| formula | space group | case | functional | result |
|---|---|---|---|---|
| MgBeSn₂P₂As₂ | P1, #1 | (001) plane strained biaxially by +3%, remaining dimensions unchanged | PET-OMat-S (machine-learned potential) | energy relative to the unstrained cell 16.03 meV/atom; mean in-plane stress, positive in tension 3.335 GPa |
| ZnHfN₂ | P3m1, #156 | +4.5% strain applied along the [0001] axis | r²SCAN | energy relative to the unstrained cell 26.02 meV/atom; uniaxial stress, positive in tension 15.32 GPa |
| Cs₂HgClBr₃ | Immm, #71 | under biaxial strain of +1% in the (100) plane | r²SCAN | energy relative to the unstrained cell 0.741 meV/atom; mean in-plane stress, positive in tension 0.297 GPa |
| K₄H₂ClBr | P2/m, #10 | under biaxial strain of -3% in the (001) plane | PET-OMat-S (machine-learned potential) | energy relative to the unstrained cell 4.304 meV/atom; mean in-plane stress, positive in tension -0.815 GPa |
| elpasolite-type Cs₂NaAlF₆ | - | under biaxial strain of -1% in the (001) plane | PET-OMat-S (machine-learned potential) | energy relative to the unstrained cell 0.300 meV/atom; mean in-plane stress, positive in tension -0.300 GPa |
| ordered Cs₀.₅K₀.₅MgSb₀.₂₅As₀.₇₅ | I4mm, #107 | under biaxial strain of -0.75% in the (001) plane | GGA-PBEsol | energy relative to the unstrained cell 0.548 meV/atom; mean in-plane stress, positive in tension -0.393 GPa |
| CrIr3 | Pm-3m | +3% uniaxial strain along [111] | MACE-MPA-0 (machine-learned potential) | energy relative to the unstrained cell 22.48 meV/atom; uniaxial stress, positive in tension 16.52 GPa |
| ordered Hg₀.₁₂₅Zn₀.₈₇₅S₀.₇₅Te₀.₂₅ | P3m1, #156 | under biaxial strain of +2% in the (0001) plane | GGA-PBEsol | energy relative to the unstrained cell 6.532 meV/atom; mean in-plane stress, positive in tension 2.332 GPa |
| BeHg₃S₂Se₂ | Fmm2, #42 | under biaxial strain of -1% in the (001) plane | vdW-DF-cx | energy relative to the unstrained cell 0.880 meV/atom; mean in-plane stress, positive in tension -0.558 GPa |
| thortveitite-type Sc₂Si₂O₇ | - | under biaxial strain of +1.2% in the (001) plane | MS1 | energy relative to the unstrained cell 2.119 meV/atom; mean in-plane stress, positive in tension 2.803 GPa |
| cubic InN | - | -1.2% strain applied along the [111] axis | PET-MAD-S 1.6+D3(BJ) (machine-learned potential) | energy relative to the unstrained cell 1.533 meV/atom; uniaxial stress, positive in tension -2.554 GPa |
| Rb3RhH6 | Fm-3m | -1.6% uniaxial strain along [110] | r²SCAN | energy relative to the unstrained cell 0.483 meV/atom; uniaxial stress, positive in tension -0.592 GPa |
| greenockite (CdS) | - | uniaxial [11-20] strain of +2%, laterally clamped | GGA-PBEsol | energy relative to the unstrained cell 2.135 meV/atom; uniaxial stress, positive in tension 1.683 GPa |
| Ca₄OS₃ | Pmn2₁, #31 | +2.4% shear, axes [100] and [010] | BLYP | energy relative to the unstrained cell 0.214 meV/atom; shear stress 0.109 GPa |
| Pb₅SnTe₆ | C2/m, #12 | (100) plane strained biaxially by +2.25%, remaining dimensions unchanged | GFN1-xTB (tight binding) | energy relative to the unstrained cell 18.42 meV/atom; mean in-plane stress, positive in tension 4.308 GPa |
| ordered In₀.₅Al₀.₂₅Ga₀.₂₅P₀.₇₅As₀.₂₅ | Cm, #8 | under biaxial strain of +1% in the (010) plane | GGA-PBEsol | energy relative to the unstrained cell 2.082 meV/atom; mean in-plane stress, positive in tension 1.420 GPa |
| AuAgCl₆ | P312, #149 | +2.25% shear, axes [0001] and [1-100] | SCAN+rVV10 | energy relative to the unstrained cell 0.390 meV/atom; shear stress 0.240 GPa |
| Ga₂SeTe₂ | Imm2, #44 | under biaxial strain of +1% in the (001) plane | r²SCAN | energy relative to the unstrained cell 1.232 meV/atom; mean in-plane stress, positive in tension 0.641 GPa |
| 1T-SnSe₂ | P-3m1, #164 | under biaxial strain of +1.5% in the (0001) plane | r2SCAN+D3(BJ) | energy relative to the unstrained cell 4.540 meV/atom; mean in-plane stress, positive in tension 1.821 GPa |
| ZrNbSn | I4/mmm, #139 | (110) plane strained biaxially by +3%, remaining dimensions unchanged | MACE-MPA-0 (machine-learned potential) | energy relative to the unstrained cell 39.33 meV/atom; mean in-plane stress, positive in tension 8.991 GPa |
| AgZnPO4 | I-4 | +1.6% biaxial strain in the (001) plane, other dimensions held | GGA-PBEsol | energy relative to the unstrained cell 3.184 meV/atom; mean in-plane stress, positive in tension 2.588 GPa |
| t-HfO₂ | - | under biaxial strain of -1.5% in the (110) plane | r²SCAN | energy relative to the unstrained cell 7.839 meV/atom; mean in-plane stress, positive in tension -7.455 GPa |
| ordered Cd₀.₆₂₅Hg₀.₃₇₅S | P3m1, #156 | under biaxial strain of -2% in the (0001) plane | PET-MAD-S 1.6+D3(BJ) (machine-learned potential) | energy relative to the unstrained cell 5.509 meV/atom; mean in-plane stress, positive in tension -1.725 GPa |
| LaPtSbO₆ | P312, #149 | under biaxial strain of +1.6% in the (0001) plane | GGA-PBEsol | energy relative to the unstrained cell 5.303 meV/atom; mean in-plane stress, positive in tension 3.833 GPa |